{"formula": "tetragonal SmPtGe", "sg": "I4_1md", "xc": "DFT-PBEsol", "D_calc [g cm⁻³]": 10.97, "Fermi-level density of states [per eV per atom]": 0.64}
{"formula": "antifluorite dipotassium monoxide", "sg": "Fm-3m", "xc": "DFT (r2SCAN)", "D_calc [g cm⁻³]": 2.43, "E_compound − E_competing phases [meV per atom]": -194, "cohesive energy (E_coh) [eV atom⁻¹]": 2.68, "experimental value": "density = 2.32 g/cm³ (CaF2 type), cohesive energy = 189.2 kcal/mol, or 2.735 eV per atom (antifluorite)"}